DFT-r2SCAN predicts that LiTaO3 [R3c] (LiNbO3-type structure, in tension along [10-11], other stresses relaxed) (remark: past the first instability in r2SCAN) has a d(Li–O) of the most stretched bond at tensile strain ε = 15% of 3.230 Å, a d(Li–O) of the most stretched bond at tensile strain ε = 17.5% of 3.487 Å, a d(Li–O) of the most stretched bond at tensile strain ε = 18.9% of 3.622 Å, a d(Li–O) of the most stretched bond at tensile strain ε = 20% of 3.736 Å, a d(Li–O) of the most stretched bond at tensile strain ε = 21.2% of 3.851 Å and a d(Li–O) of the most stretched bond at tensile strain ε = 22.5% of 3.975 Å. DFT-r2SCAN predicts that lithium niobate [R3c, No. 161] (LiNbO3-type structure, in tension along [10-11], other stresses relaxed) has a d(Li–O) of the most stretched bond at tensile strain ε = 0% of 2.049 Å, a d(Li–O) of the most stretched bond at tensile strain ε = 1% of 2.068 Å, a d(Li–O) of the most stretched bond at tensile strain ε = 2.5% of 2.108 Å, a d(Li–O) of the most stretched bond at tensile strain ε = 5% of 2.174 Å, a d(Li–O) of the most stretched bond at tensile strain ε = 7.5% of 2.313 Å and a d(Li–O) of the most stretched bond at tensile strain ε = 8.1% of 2.378 Å.